| Compound | Method | Remark | RI at 1550 nm |
|---|---|---|---|
| amorphous GaGeAsSe (atomic ratio Ga:Ge:As:Se = 9:36:6:49) | r2SCAN with HSE06's shift | a learned potential made the glass | 3.310 |
| amorphous AsSbPTe (atomic ratio As:Sb:P:Te = 19:36:15:30) | r2SCAN with HSE06's shift | a learned potential made the glass | 5.205 |
| amorphous GePTeSe (atomic ratio Ge:P:Te:Se = 5:15:45:35) | r2SCAN with HSE06's shift | a learned potential made the glass | 3.920 |
| amorphous SbSeS (atomic ratio Sb:Se:S = 40:55:5) | r2SCAN with HSE06's shift | a learned potential made the glass | 3.252 |
| amorphous GeSeS (atomic ratio Ge:Se:S = 32:63:5) | r2SCAN with HSE06's shift | a learned potential made the glass | 2.400 |
| amorphous GeSbTeSe (atomic ratio Ge:Sb:Te:Se = 11:29:25:35) | r2SCAN with HSE06's shift | a learned potential made the glass | 3.906 |
| amorphous GeAsTeS (atomic ratio Ge:As:Te:S = 7:7:43:43) | r2SCAN with HSE06's shift | a learned potential made the glass | 3.400 |
| amorphous GeTeSe (atomic ratio Ge:Te:Se = 26:24:50) | r2SCAN with HSE06's shift | a learned potential made the glass | 2.819 |